DFT results

1. OH-terminated amorphous SiO2 (4.1 OH nm⁻²), reaction O-H* + HfCl4 → O-HfCl3* + HCl at a full inhibitor layer of tris(dimethylamino)(methyl)silane (bound by SiMe(NMe2)3 + H* → SiC5H15N2* + C2H7N; 1.4 per nm²), less one molecule per cell,, surface cell area 1.45 nm², p = 10 Pa: transition-state theory on r2SCAN+rVV10 (remark: not checked against measurements; one patch of a glass that a learned potential made; the slab has a lower form; with estimated vibrations) Arrhenius activation energy referenced to the adsorbed state at 250 °C 0.59 eV, log10 of the frequency factor for reaction of the adsorbed molecule in s⁻¹ at 250 °C 13.1, common logarithm of the forward reaction rate coefficient (per second, from the adsorbed state) at 250 °C 7.4, log10(k_−1/s⁻¹) for the reverse step at 250 °C 9.9, EA (Arrhenius) for volatile product desorption at 250 °C 0.44 eV, log10 A (s⁻¹) for desorption of the gaseous product at 250 °C 15.6
2. amorphous Si3N4 with 4.3 NH2 and 4.3 NH per nm², reaction [C5H7O2]* + Ru(tmm)(CO)3 → [C5H7O2]Ru(tmm)(CO)2* + CO (Ru(tmm)(CO)3 = tricarbonyl(trimethylenemethane)ruthenium) at a full inhibitor layer of acetylacetone (enol) (bound by Hacac + NH2* → C5H7O2* + NH3; 3.4 per nm²), less one molecule per cell,, 1.16 nm² cell, gas at 10 Pa: transition-state theory on HSE06-D3(BJ)//r2SCAN+rVV10 (remark: not checked against measurements; an unconfirmed saddle; its edge-sharing tetrahedra may be unusually reactive; one patch of a glass that a learned potential made; the slab has a lower form; with estimated vibrations) Arrhenius activation energy referenced to the adsorbed state at 250 °C 1.83 eV, common logarithm of the forward reaction rate coefficient (per second, from the adsorbed state) at 250 °C -4.2, log10(k_−1/s⁻¹) for the reverse step at 250 °C 5.7, lg of the reactive collision probability at the surface at 250 °C -17.2
3. OH-terminated amorphous Al2O3 (7.2 OH nm⁻²), reaction AsH3 → AsH2* + H* (with the H going to the surface's O), surface cell area 1.11 nm², p = 10 Pa: transition-state theory on optB88-vdW//r2SCAN+rVV10 (remark: r2SCAN+rVV10 missed its lab check on sticking probabilities; a lower path may exist; one patch of a glass that a learned potential made; the slab has a lower form) Arrhenius activation energy referenced to the adsorbed state at 250 °C 1.26 eV, common logarithm of the forward reaction rate coefficient (per second, from the adsorbed state) at 250 °C 0.4, log10(k_−1/s⁻¹) for the reverse step at 250 °C 5.3, log10 of the site-normalized forward reaction rate in s⁻¹ at 250 °C, treating the reaction as irreversible -7.2
4. W (110), bare, reaction HfCl4 → HfCl3* + Cl* at a full inhibitor layer of butylamine (bound by BuNH2 → C4H10N* + ½ H2; 6.1 per nm²), surface cell area 1.48 nm², p = 10 Pa: transition-state theory on optB88-vdW//r2SCAN+rVV10 (remark: not checked against measurements; a higher saddle may lie on the way; from a constrained structure, not a true saddle; the top may be a constrained point on the way into the layer; with estimated vibrations) Arrhenius activation energy referenced to the adsorbed state at 250 °C 3.46 eV, common logarithm of the forward reaction rate coefficient (per second, from the adsorbed state) at 250 °C -21.5, log10(k_−1/s⁻¹) for the reverse step at 250 °C 1.9, log10 of the site-normalized forward reaction rate in s⁻¹ at 250 °C, treating the reaction as irreversible -30.6